Computed values

compound	space group	case	functional	valence band maximum below the vacuum level [eV]
palladium vanadium sulfide (Pd$_3$V$_2$S$_8$)	-	freestanding sheet	HSE06	7.6
B$_2$NP(1 1 0) surface	Pmc2$_1$	5.0 Å film	WC	5.4
rutile MgF$_2$(1 1 0) surface	-	9.8 Å film	HSE06	10.4
wolframite-type NbGaO$_4$(0 0 1) surface	-	9.9 Å film	HISS+SOC	8.7
Sb$_4$SeTe$_5$	P2/m	freestanding sheet, 2 layers	LDA	4.9
InBP2	P3m1	(11-20) surface, 9.0 Å film	PBEsol+D3	4.8
CsTlTeSe2	C2/m	(010) surface, 10.7 Å film	PBEsol	3.8
InAl4AsSb4	R3m	(11-20) surface, 8.7 Å film	HISS	5.5
BaLi$_2$SiTe$_4$(1 0 0) surface	I$\bar{4}$2m	7.5 Å film	PBEsol	5.7
B$_4$P$_3$As(11$\bar{2}$0) surface	P3m1	8.1 Å film	HSE06	6.0
SrMg2I6	C2/m	sheet, 2 layers	r2SCAN+D3(BJ)	6.8
CdGeO3 perovskite	Pnma	(100) surface, 10.6 Å film	PBEsol	6.1